Calculated properties

H2O on a Si–Si dimer of Si(100) at +1% strain
functional: CCSD(T) embedded in MP2
intact-molecule binding energy Eb: 0.553 eV
hydrogen transfer barrier: 0.201 eV
E_bind (dissociative adsorption): 2.85 eV
energy released on dissociation: 2.30 eV